Relaxed structures from a DFT study of these cases:
- MoCl5 adsorbed on Ge(100)-(2×1), with one H on each dimer atom
- the reaction Ge-H* + MoCl5 → Ge-MoCl4* + HCl on Ge(100)-(2×1), with one H on each dimer atom
- the reaction Ge-H* + MoCl5 → Ge-Cl* + MoHCl4 on Ge(100)-(2×1), with one H on each dimer atom
- the reaction MoCl5 → MoCl4* + Cl* on Ge(100)-(2×1), with one H on each dimer atom

They can include metastable forms and reference structures, such as a clean host or a free molecule. Learned potentials proposed many of the starting structures, and made any amorphous part.

A slab (Cl5Ge56H24Mo, net moment 1 μB), relaxed in r2SCAN+rVV10 with the first 32 atoms held:
86
Lattice="11.3135 0 0 0 11.3135 0 0 0 30" pbc="T T F"
H 3.677 0.848 6.007
H 9.331 0.846 6
H 4.808 1.98 6.007
H 10.467 1.982 6
H 0.846 3.674 6
H 6.505 3.677 6.007
H 1.982 4.811 6
H 7.637 4.808 6.007
H 3.674 6.503 6
H 9.334 6.505 6.007
H 4.811 7.639 6
H 10.465 7.637 6.007
H 0.848 9.334 6.007
H 6.503 9.331 6
H 1.98 10.465 6.007
H 7.639 10.467 6
Ge 2.828 0 6.937
Ge 8.485 0 6.937
Ge 0 2.828 6.937
Ge 5.657 2.828 6.937
Ge 2.828 5.657 6.937
Ge 8.485 5.657 6.937
Ge 0 8.485 6.937
Ge 5.657 8.485 6.937
Ge 1.414 1.414 8.352
Ge 7.071 1.414 8.352
Ge 4.243 4.243 8.352
Ge 9.899 4.243 8.352
Ge 1.414 7.071 8.352
Ge 7.071 7.071 8.352
Ge 4.243 9.899 8.352
Ge 9.899 9.899 8.352
Ge 11.299 0.008 9.744
Ge 8.503 2.816 9.756
Ge 2.801 2.862 9.753
Ge 0.024 5.636 9.762
Ge 5.631 5.68 9.767
Ge 2.847 8.459 9.765
Ge 8.47 8.501 9.759
Ge 5.682 11.289 9.758
Ge 4.241 1.427 11.062
Ge 7.079 4.257 11.1
Ge 9.917 7.08 11.097
Ge 1.412 9.896 11.091
Ge 9.901 1.397 11.211
Ge 7.076 9.885 11.248
Ge 1.412 4.25 11.267
Ge 4.218 7.053 11.272
Ge 2.838 0.011 12.422
Ge 5.635 2.846 12.434
Ge 8.509 5.677 12.474
Ge 11.3 8.505 12.481
Ge 8.486 0.017 12.68
Ge 0.025 2.764 12.673
Ge 5.662 8.461 12.701
Ge 2.803 5.647 12.778
Ge 6.967 1.484 13.947
Ge 9.738 4.145 13.923
Ge 4.195 9.998 13.946
Ge 1.524 1.325 14.007
Ge 4.322 4.145 14.043
Ge 7.146 6.97 14.028
Ge 9.977 9.884 14.01
Ge 1.363 7.245 14.061
H 10.616 5.017 14.921
Ge 5.155 0.504 15.226
Ge 3.391 2.253 15.285
Ge 7.91 3.283 15.272
Ge 6.195 5.096 15.298
Ge 8.859 8.142 15.31
Ge 2.376 9.098 15.26
Ge 0.555 10.807 15.285
Ge 10.9 6.793 15.743
H 5.565 0.098 16.649
H 3.033 2.539 16.744
H 8.332 2.822 16.667
H 5.826 5.473 16.74
H 8.365 8.631 16.676
H 2.823 8.723 16.674
H 0.178 11.2 16.718
Cl 2.058 5.24 16.75
Cl 11.211 3.007 17.727
Cl 0.167 7.919 17.736
Cl 9.036 5.459 17.813
Mo 0.023 5.285 17.852
Cl 0.569 5.713 19.978

A slab (Cl5Ge56H24Mo, net moment 1 μB), relaxed in r2SCAN+rVV10 with the first 32 atoms held:
86
Lattice="11.3135 0 0 0 11.3135 0 0 0 30" pbc="T T F"
H 3.677 0.848 6.007
H 9.331 0.846 6
H 4.808 1.98 6.007
H 10.467 1.982 6
H 0.846 3.674 6
H 6.505 3.677 6.007
H 1.982 4.811 6
H 7.637 4.808 6.007
H 3.674 6.503 6
H 9.334 6.505 6.007
H 4.811 7.639 6
H 10.465 7.637 6.007
H 0.848 9.334 6.007
H 6.503 9.331 6
H 1.98 10.465 6.007
H 7.639 10.467 6
Ge 2.828 0 6.937
Ge 8.485 0 6.937
Ge 0 2.828 6.937
Ge 5.657 2.828 6.937
Ge 2.828 5.657 6.937
Ge 8.485 5.657 6.937
Ge 0 8.485 6.937
Ge 5.657 8.485 6.937
Ge 1.414 1.414 8.352
Ge 7.071 1.414 8.352
Ge 4.243 4.243 8.352
Ge 9.899 4.243 8.352
Ge 1.414 7.071 8.352
Ge 7.071 7.071 8.352
Ge 4.243 9.899 8.352
Ge 9.899 9.899 8.352
Ge 11.286 0.022 9.758
Ge 8.505 2.804 9.764
Ge 2.808 2.851 9.764
Ge 0.021 5.636 9.766
Ge 5.637 5.676 9.76
Ge 2.853 8.463 9.762
Ge 8.464 8.508 9.766
Ge 5.68 11.292 9.768
Ge 4.247 1.419 11.093
Ge 7.073 4.243 11.089
Ge 9.901 7.074 11.093
Ge 1.403 9.894 11.076
Ge 4.255 7.075 11.25
Ge 9.888 1.402 11.256
Ge 1.416 4.244 11.257
Ge 7.076 9.903 11.265
Ge 2.812 0.001 12.434
Ge 5.67 2.826 12.467
Ge 8.479 5.664 12.456
Ge 11.31 8.492 12.461
Ge 11.3 2.821 12.711
Ge 2.839 5.669 12.715
Ge 5.675 8.475 12.733
Ge 8.492 11.299 12.756
Ge 1.473 1.324 13.994
Ge 7.025 1.512 14.048
Ge 4.339 4.187 14.002
Ge 9.814 4.319 13.989
Ge 7.174 6.993 14.042
Ge 1.345 7.159 13.999
Ge 4.133 9.952 13.976
Ge 9.989 9.806 14.05
Ge 5.047 0.577 15.135
Ge 3.31 2.348 15.241
Ge 7.972 3.383 15.315
Ge 6.193 5.134 15.301
Ge 10.812 6.16 15.25
Ge 9.057 7.922 15.31
Ge 2.296 9.016 15.291
Ge 0.539 10.783 15.299
H 5.134 0.146 16.65
H 2.978 2.666 16.704
H 8.411 3.033 16.736
H 5.793 5.514 16.733
H 11.21 5.756 16.678
H 2.706 8.635 16.717
H 0.184 11.179 16.735
H 8.744 8.229 16.773
Cl 8.326 11.213 16.771
Cl 5.94 8.94 16.872
Mo 6.353 10.879 18.076
Cl 6.226 1.836 18.327
Cl 4.318 10.637 19.168
Cl 7.539 10.058 19.799

A slab (Cl5Ge56H24Mo, net moment 1 μB), relaxed in r2SCAN+rVV10 with the first 32 atoms held:
86
Lattice="11.3135 0 0 0 11.3135 0 0 0 30" pbc="T T F"
H 3.677 0.848 6.007
H 9.331 0.846 6
H 4.808 1.98 6.007
H 10.467 1.982 6
H 0.846 3.674 6
H 6.505 3.677 6.007
H 1.982 4.811 6
H 7.637 4.808 6.007
H 3.674 6.503 6
H 9.334 6.505 6.007
H 4.811 7.639 6
H 10.465 7.637 6.007
H 0.848 9.334 6.007
H 6.503 9.331 6
H 1.98 10.465 6.007
H 7.639 10.467 6
Ge 2.828 0 6.937
Ge 8.485 0 6.937
Ge 0 2.828 6.937
Ge 5.657 2.828 6.937
Ge 2.828 5.657 6.937
Ge 8.485 5.657 6.937
Ge 0 8.485 6.937
Ge 5.657 8.485 6.937
Ge 1.414 1.414 8.352
Ge 7.071 1.414 8.352
Ge 4.243 4.243 8.352
Ge 9.899 4.243 8.352
Ge 1.414 7.071 8.352
Ge 7.071 7.071 8.352
Ge 4.243 9.899 8.352
Ge 9.899 9.899 8.352
Ge 11.292 0.021 9.765
Ge 8.508 2.808 9.764
Ge 2.806 2.853 9.762
Ge 0.019 5.637 9.76
Ge 5.635 5.68 9.768
Ge 2.852 8.464 9.766
Ge 8.461 8.505 9.764
Ge 5.679 11.286 9.758
Ge 4.238 1.403 11.076
Ge 7.076 4.247 11.093
Ge 9.9 7.072 11.089
Ge 1.417 9.901 11.092
Ge 1.418 4.256 11.25
Ge 9.9 1.416 11.257
Ge 4.246 7.075 11.265
Ge 7.059 9.888 11.256
Ge 5.657 2.812 12.435
Ge 8.482 5.67 12.468
Ge 0.007 8.479 12.455
Ge 2.835 11.31 12.46
Ge 0.012 2.839 12.715
Ge 2.819 5.675 12.734
Ge 8.477 11.3 12.711
Ge 5.642 8.492 12.756
Ge 1.502 1.345 13.998
Ge 6.981 1.473 13.995
Ge 4.295 4.133 13.978
Ge 9.844 4.339 14.002
Ge 1.337 7.174 14.042
Ge 9.975 9.814 13.989
Ge 4.149 9.989 14.049
Ge 7.168 7.025 14.05
Ge 6.234 5.047 15.138
Ge 8.005 3.31 15.242
Ge 0.502 10.813 15.25
Ge 5.126 0.539 15.299
Ge 3.359 2.296 15.291
Ge 10.791 6.193 15.301
Ge 9.041 7.971 15.315
Ge 2.264 9.058 15.309
H 5.522 0.184 16.735
H 2.977 2.704 16.717
H 8.323 2.978 16.705
H 5.804 5.137 16.653
H 11.172 5.794 16.733
H 8.691 8.409 16.737
H 0.098 11.212 16.677
Cl 5.549 8.316 16.762
H 2.572 8.746 16.772
Cl 3.275 5.932 16.867
Mo 5.209 6.351 18.079
Cl 7.48 6.23 18.345
Cl 4.963 4.317 19.168
Cl 4.384 7.544 19.793

A slab (Cl5Ge56H24Mo, net moment 1.1 μB), relaxed in r2SCAN+rVV10 with the first 32 atoms held:
86
Lattice="11.3135 0 0 0 11.3135 0 0 0 30" pbc="T T F"
H 3.677 0.848 6.007
H 9.331 0.846 6
H 4.808 1.98 6.007
H 10.467 1.982 6
H 0.846 3.674 6
H 6.505 3.677 6.007
H 1.982 4.811 6
H 7.637 4.808 6.007
H 3.674 6.503 6
H 9.334 6.505 6.007
H 4.811 7.639 6
H 10.465 7.637 6.007
H 0.848 9.334 6.007
H 6.503 9.331 6
H 1.98 10.465 6.007
H 7.639 10.467 6
Ge 2.828 0 6.937
Ge 8.485 0 6.937
Ge 0 2.828 6.937
Ge 5.657 2.828 6.937
Ge 2.828 5.657 6.937
Ge 8.485 5.657 6.937
Ge 0 8.485 6.937
Ge 5.657 8.485 6.937
Ge 1.414 1.414 8.352
Ge 7.071 1.414 8.352
Ge 4.243 4.243 8.352
Ge 9.899 4.243 8.352
Ge 1.414 7.071 8.352
Ge 7.071 7.071 8.352
Ge 4.243 9.899 8.352
Ge 9.899 9.899 8.352
Ge 11.289 0.02 9.763
Ge 2.808 2.85 9.766
Ge 8.505 2.804 9.763
Ge 0.021 5.637 9.767
Ge 5.637 5.681 9.765
Ge 2.853 8.465 9.764
Ge 8.462 8.507 9.77
Ge 5.678 11.291 9.77
Ge 4.241 1.413 11.094
Ge 7.072 4.243 11.084
Ge 9.898 7.07 11.095
Ge 1.415 9.901 11.084
Ge 9.886 1.401 11.253
Ge 1.416 4.245 11.255
Ge 4.259 7.088 11.256
Ge 7.066 9.894 11.267
Ge 5.663 2.83 12.455
Ge 8.474 5.66 12.458
Ge 0.002 8.491 12.455
Ge 2.831 11.303 12.458
Ge 11.303 2.817 12.712
Ge 2.844 5.673 12.716
Ge 5.662 8.491 12.771
Ge 8.475 11.304 12.754
Ge 1.48 1.328 13.989
Ge 6.976 1.496 14.029
Ge 4.335 4.181 13.995
Ge 9.813 4.309 13.989
Ge 7.165 6.985 14.05
Ge 1.353 7.163 13.996
Ge 9.981 9.804 14.029
Ge 4.156 9.993 14.05
Ge 3.324 2.337 15.24
Ge 10.822 6.153 15.241
Ge 5.077 0.583 15.285
Ge 7.958 3.355 15.287
Ge 6.193 5.118 15.305
Ge 9.068 7.906 15.285
Ge 2.29 9.021 15.306
Ge 0.527 10.786 15.287
H 2.93 2.726 16.673
H 8.362 2.969 16.716
H 5.801 5.473 16.742
H 11.212 5.758 16.673
H 2.644 8.628 16.743
Cl 5.831 8.66 16.698
H 0.14 11.189 16.717
H 5.382 0.31 16.751
H 8.793 8.211 16.751
Cl 8.097 10.927 17.418
Mo 6.769 9.609 18.721
Cl 7.462 7.55 19.285
Cl 4.706 10.296 19.279
Cl 7.693 10.542 20.614

A slab (Cl5Ge56H24Mo, net moment 1.1 μB), relaxed in r2SCAN+rVV10 with the first 32 atoms held:
86
Lattice="11.3135 0 0 0 11.3135 0 0 0 30" pbc="T T F"
H 3.677 0.848 6.007
H 9.331 0.846 6
H 4.808 1.98 6.007
H 10.467 1.982 6
H 0.846 3.674 6
H 6.505 3.677 6.007
H 1.982 4.811 6
H 7.637 4.808 6.007
H 3.674 6.503 6
H 9.334 6.505 6.007
H 4.811 7.639 6
H 10.465 7.637 6.007
H 0.848 9.334 6.007
H 6.503 9.331 6
H 1.98 10.465 6.007
H 7.639 10.467 6
Ge 2.828 0 6.937
Ge 8.485 0 6.937
Ge 0 2.828 6.937
Ge 5.657 2.828 6.937
Ge 2.828 5.657 6.937
Ge 8.485 5.657 6.937
Ge 0 8.485 6.937
Ge 5.657 8.485 6.937
Ge 1.414 1.414 8.352
Ge 7.071 1.414 8.352
Ge 4.243 4.243 8.352
Ge 9.899 4.243 8.352
Ge 1.414 7.071 8.352
Ge 7.071 7.071 8.352
Ge 4.243 9.899 8.352
Ge 9.899 9.899 8.352
Ge 11.293 0.021 9.766
Ge 8.507 2.808 9.766
Ge 2.808 2.853 9.764
Ge 0.024 5.637 9.764
Ge 5.634 5.679 9.77
Ge 2.85 8.462 9.769
Ge 8.461 8.506 9.763
Ge 5.677 11.289 9.763
Ge 4.244 1.415 11.084
Ge 7.07 4.241 11.094
Ge 9.9 7.072 11.085
Ge 1.413 9.898 11.094
Ge 9.902 1.417 11.256
Ge 1.431 4.259 11.256
Ge 4.237 7.065 11.266
Ge 7.059 9.887 11.254
Ge 2.834 0.002 12.455
Ge 5.647 2.83 12.458
Ge 8.486 5.662 12.455
Ge 0.002 8.476 12.458
Ge 0.016 2.844 12.717
Ge 5.647 8.475 12.749
Ge 8.475 11.304 12.713
Ge 2.833 5.662 12.77
Ge 1.506 1.352 13.998
Ge 6.986 1.481 13.992
Ge 4.337 4.155 14.049
Ge 9.837 4.335 13.997
Ge 7.152 6.976 14.026
Ge 1.327 7.165 14.05
Ge 9.967 9.814 13.992
Ge 4.148 9.98 14.026
Ge 7.991 3.327 15.243
Ge 0.499 10.819 15.244
Ge 5.13 0.524 15.285
Ge 3.366 2.288 15.305
Ge 6.237 5.081 15.286
Ge 10.773 6.194 15.305
Ge 9.009 7.959 15.285
Ge 2.253 9.065 15.286
Cl 2.982 5.81 16.643
H 5.531 0.135 16.715
H 2.974 2.64 16.743
H 8.383 2.933 16.675
H 5.958 5.396 16.75
H 11.124 5.802 16.742
H 8.621 8.361 16.715
H 2.569 8.787 16.75
H 0.105 11.21 16.676
Cl 5.201 8.028 17.603
Mo 3.819 6.641 18.758
Cl 4.49 4.552 19.234
Cl 1.73 7.323 19.226
Cl 4.627 7.458 20.753

A slab (Cl5Ge56H24Mo, net moment 1 μB), relaxed in r2SCAN+rVV10 with the first 32 atoms held:
86
Lattice="11.3135 0 0 0 11.3135 0 0 0 30" pbc="T T F"
H 3.677 0.848 6.007
H 9.331 0.846 6
H 4.808 1.98 6.007
H 10.467 1.982 6
H 0.846 3.674 6
H 6.505 3.677 6.007
H 1.982 4.811 6
H 7.637 4.808 6.007
H 3.674 6.503 6
H 9.334 6.505 6.007
H 4.811 7.639 6
H 10.465 7.637 6.007
H 0.848 9.334 6.007
H 6.503 9.331 6
H 1.98 10.465 6.007
H 7.639 10.467 6
Ge 2.828 0 6.937
Ge 8.485 0 6.937
Ge 0 2.828 6.937
Ge 5.657 2.828 6.937
Ge 2.828 5.657 6.937
Ge 8.485 5.657 6.937
Ge 0 8.485 6.937
Ge 5.657 8.485 6.937
Ge 1.414 1.414 8.352
Ge 7.071 1.414 8.352
Ge 4.243 4.243 8.352
Ge 9.899 4.243 8.352
Ge 1.414 7.071 8.352
Ge 7.071 7.071 8.352
Ge 4.243 9.899 8.352
Ge 9.899 9.899 8.352
Ge 11.292 0.021 9.766
Ge 8.505 2.806 9.765
Ge 2.808 2.852 9.764
Ge 0.027 5.635 9.758
Ge 5.634 5.678 9.768
Ge 2.849 8.462 9.766
Ge 8.461 8.507 9.762
Ge 5.676 11.295 9.76
Ge 4.241 1.413 11.089
Ge 7.067 4.238 11.094
Ge 9.911 7.076 11.076
Ge 1.413 9.896 11.093
Ge 7.058 9.896 11.25
Ge 9.897 1.413 11.257
Ge 1.425 4.254 11.255
Ge 4.238 7.067 11.264
Ge 8.502 5.657 12.435
Ge 5.643 2.831 12.468
Ge 0.004 8.478 12.461
Ge 2.835 11.306 12.456
Ge 0.013 2.836 12.711
Ge 5.639 8.495 12.733
Ge 8.475 11.301 12.716
Ge 2.821 5.671 12.755
Ge 1.499 1.338 13.989
Ge 6.975 1.47 14.003
Ge 4.287 4.144 14.049
Ge 9.84 4.332 13.995
Ge 7.181 7.019 13.977
Ge 1.325 7.164 14.049
Ge 9.969 9.811 13.999
Ge 4.14 9.977 14.042
Ge 6.266 5.08 15.135
Ge 8.003 3.309 15.241
Ge 5.121 0.523 15.302
Ge 3.342 2.273 15.314
Ge 10.775 6.187 15.299
Ge 9.018 7.954 15.291
Ge 2.257 9.048 15.309
Ge 0.501 10.81 15.25
H 6.179 5.513 16.649
H 5.52 0.143 16.734
H 2.903 2.624 16.736
H 8.334 2.993 16.705
H 11.13 5.791 16.735
H 8.609 8.336 16.717
H 0.104 11.215 16.678
Cl 3.002 5.759 16.775
H 2.57 8.74 16.772
Cl 5.382 8.035 16.888
Mo 4.975 6.09 18.084
Cl 5.102 3.816 18.326
Cl 7.019 6.325 19.159
Cl 3.793 6.884 19.821

A slab (Cl4Ge56H23Mo, net moment 1 μB), relaxed in r2SCAN+rVV10 with the first 32 atoms held:
84
Lattice="11.3135 0 0 0 11.3135 0 0 0 30" pbc="T T F"
H 3.677 0.848 6.007
H 9.331 0.846 6
H 4.808 1.98 6.007
H 10.467 1.982 6
H 0.846 3.674 6
H 6.505 3.677 6.007
H 1.982 4.811 6
H 7.637 4.808 6.007
H 3.674 6.503 6
H 9.334 6.505 6.007
H 4.811 7.639 6
H 10.465 7.637 6.007
H 0.848 9.334 6.007
H 6.503 9.331 6
H 1.98 10.465 6.007
H 7.639 10.467 6
Ge 2.828 0 6.937
Ge 8.485 0 6.937
Ge 0 2.828 6.937
Ge 5.657 2.828 6.937
Ge 2.828 5.657 6.937
Ge 8.485 5.657 6.937
Ge 0 8.485 6.937
Ge 5.657 8.485 6.937
Ge 1.414 1.414 8.352
Ge 7.071 1.414 8.352
Ge 4.243 4.243 8.352
Ge 9.899 4.243 8.352
Ge 1.414 7.071 8.352
Ge 7.071 7.071 8.352
Ge 4.243 9.899 8.352
Ge 9.899 9.899 8.352
Ge 11.286 0.021 9.756
Ge 8.505 2.805 9.76
Ge 2.809 2.853 9.756
Ge 0.023 5.636 9.759
Ge 5.635 5.674 9.759
Ge 2.853 8.462 9.758
Ge 8.463 8.51 9.758
Ge 5.682 11.292 9.761
Ge 4.244 1.417 11.084
Ge 7.073 4.24 11.092
Ge 9.899 7.075 11.082
Ge 1.407 9.896 11.075
Ge 9.892 1.41 11.257
Ge 1.419 4.243 11.253
Ge 4.252 7.072 11.252
Ge 7.072 9.899 11.26
Ge 2.817 0.004 12.427
Ge 8.48 5.67 12.443
Ge -0.001 8.488 12.447
Ge 5.646 2.83 12.465
Ge 11.311 2.827 12.7
Ge 2.837 5.662 12.711
Ge 5.669 8.479 12.719
Ge 8.486 11.302 12.737
Ge 1.487 1.331 13.988
Ge 7.005 1.51 14.033
Ge 4.333 4.18 14.022
Ge 9.819 4.327 13.973
Ge 7.164 6.994 14.026
Ge 1.341 7.156 13.995
Ge 9.989 9.808 14.024
Ge 4.148 9.973 13.968
Ge 10.805 6.166 15.245
Ge 5.059 0.524 15.259
Ge 3.321 2.329 15.259
Ge 7.976 3.386 15.275
Ge 6.2 5.136 15.291
Ge 9.048 7.931 15.28
Ge 2.304 9.017 15.26
Ge 0.544 10.782 15.266
H 2.922 2.671 16.7
H 8.433 3.029 16.694
H 5.825 5.514 16.73
H 11.188 5.77 16.68
H 8.731 8.275 16.74
H 2.694 8.645 16.697
Cl 5.938 9.11 16.736
H 0.189 11.172 16.709
Cl 8.459 0.016 17.367
Mo 6.23 11.29 17.473
Cl 5.818 2.209 17.879
Cl 5.047 10.752 19.324

A slab (Cl5Ge56H24Mo, net moment 1 μB), relaxed in r2SCAN+rVV10 with the first 32 atoms held:
86
Lattice="11.3135 0 0 0 11.3135 0 0 0 30" pbc="T T F"
H 3.677 0.848 6.007
H 9.331 0.846 6
H 4.808 1.98 6.007
H 10.467 1.982 6
H 0.846 3.674 6
H 6.505 3.677 6.007
H 1.982 4.811 6
H 7.637 4.808 6.007
H 3.674 6.503 6
H 9.334 6.505 6.007
H 4.811 7.639 6
H 10.465 7.637 6.007
H 0.848 9.334 6.007
H 6.503 9.331 6
H 1.98 10.465 6.007
H 7.639 10.467 6
Ge 2.828 0 6.937
Ge 8.485 0 6.937
Ge 0 2.828 6.937
Ge 5.657 2.828 6.937
Ge 2.828 5.657 6.937
Ge 8.485 5.657 6.937
Ge 0 8.485 6.937
Ge 5.657 8.485 6.937
Ge 1.414 1.414 8.352
Ge 7.071 1.414 8.352
Ge 4.243 4.243 8.352
Ge 9.899 4.243 8.352
Ge 1.414 7.071 8.352
Ge 7.071 7.071 8.352
Ge 4.243 9.899 8.352
Ge 9.899 9.899 8.352
Ge 11.295 0.019 9.755
Ge 2.824 2.843 9.754
Ge 8.511 2.803 9.755
Ge 0.006 5.64 9.765
Ge 5.623 5.691 9.758
Ge 2.85 8.463 9.758
Ge 8.471 8.489 9.754
Ge 5.673 11.307 9.765
Ge 4.261 1.441 11.124
Ge 7.066 4.247 11.062
Ge 9.873 7.053 11.125
Ge 1.415 9.898 11.084
Ge 9.904 1.409 11.248
Ge 1.427 4.24 11.217
Ge 7.074 9.887 11.218
Ge 4.235 7.079 11.266
Ge 2.831 0.002 12.448
Ge 11.312 8.482 12.448
Ge 5.685 2.889 12.49
Ge 8.424 5.629 12.49
Ge 0.042 2.817 12.677
Ge 2.809 5.646 12.702
Ge 5.668 8.504 12.702
Ge 8.496 11.272 12.677
Ge 1.508 1.325 14.013
Ge 6.976 1.425 13.951
Ge 4.302 4.191 14.037
Ge 9.889 4.337 13.951
Ge 7.123 7.011 14.037
Ge 1.31 7.126 13.999
Ge 9.989 9.806 14.014
Ge 4.187 10.004 13.999
Ge 8.49 2.824 15.234
Ge 2.328 8.986 15.21
Ge 5.111 0.566 15.277
Ge 3.354 2.314 15.275
Ge 10.748 6.202 15.277
Ge 9 7.96 15.275
Ge 0.542 10.772 15.288
Ge 5.556 5.758 15.464
H 4.238 7.075 15.574
H 9.274 2.039 16.302
Cl 7.225 4.089 16.62
H 5.526 0.274 16.718
H 2.986 2.641 16.724
H 11.041 5.787 16.718
H 8.673 8.326 16.725
H 2.779 8.536 16.663
H 0.174 11.14 16.733
Cl 2.509 5.623 16.869
Cl 5.693 8.806 16.866
Mo 4.267 7.048 17.334
Cl 5.542 5.776 18.759
Cl 3.327 7.99 19.244

A slab (Ge56H24), relaxed in r2SCAN+rVV10 with the first 32 atoms held:
80
Lattice="11.3135 0 0 0 11.3135 0 0 0 30" pbc="T T F"
H 3.677 0.848 6.007
H 9.331 0.846 6
H 4.808 1.98 6.007
H 10.467 1.982 6
H 0.846 3.674 6
H 6.505 3.677 6.007
H 1.982 4.811 6
H 7.637 4.808 6.007
H 3.674 6.503 6
H 9.334 6.505 6.007
H 4.811 7.639 6
H 10.465 7.637 6.007
H 0.848 9.334 6.007
H 6.503 9.331 6
H 1.98 10.465 6.007
H 7.639 10.467 6
Ge 2.828 0 6.937
Ge 8.485 0 6.937
Ge 0 2.828 6.937
Ge 5.657 2.828 6.937
Ge 2.828 5.657 6.937
Ge 8.485 5.657 6.937
Ge 0 8.485 6.937
Ge 5.657 8.485 6.937
Ge 1.414 1.414 8.352
Ge 7.071 1.414 8.352
Ge 4.243 4.243 8.352
Ge 9.899 4.243 8.352
Ge 1.414 7.071 8.352
Ge 7.071 7.071 8.352
Ge 4.243 9.899 8.352
Ge 9.899 9.899 8.352
Ge 11.298 0.01 9.751
Ge 8.506 2.811 9.757
Ge 2.805 2.854 9.755
Ge 0.023 5.633 9.756
Ge 5.632 5.682 9.768
Ge 2.853 8.461 9.763
Ge 8.461 8.508 9.756
Ge 5.681 11.289 9.758
Ge 4.243 1.417 11.074
Ge 7.08 4.249 11.097
Ge 9.921 7.092 11.075
Ge 1.414 9.893 11.089
Ge 9.889 1.393 11.229
Ge 1.426 4.256 11.254
Ge 4.232 7.065 11.274
Ge 7.067 9.891 11.256
Ge 5.645 2.835 12.442
Ge 8.492 5.711 12.447
Ge 2.837 11.31 12.436
Ge -0.001 8.493 12.463
Ge 0.033 2.776 12.665
Ge 5.663 8.474 12.729
Ge 8.484 11.305 12.708
Ge 2.796 5.681 12.754
Ge 9.714 4.171 13.876
Ge 1.508 1.317 14.002
Ge 6.95 1.462 13.982
Ge 4.315 4.168 14.002
Ge 7.19 7.004 14.044
Ge 9.967 9.816 14.009
Ge 4.15 9.97 13.998
Ge 1.238 7.125 14.057
H 10.596 4.914 15.076
Ge 2.283 9.003 15.236
Ge 5.102 0.513 15.262
Ge 3.359 2.3 15.261
Ge 7.897 3.311 15.253
Ge 6.186 5.125 15.258
Ge 9.064 7.956 15.32
Ge 0.528 10.779 15.252
Ge 11.005 6.387 15.896
H 5.502 0.148 16.701
H 2.971 2.671 16.702
H 8.378 2.956 16.668
H 5.822 5.478 16.71
H 8.514 8.495 16.659
H 2.671 8.664 16.687
H 0.159 11.174 16.692
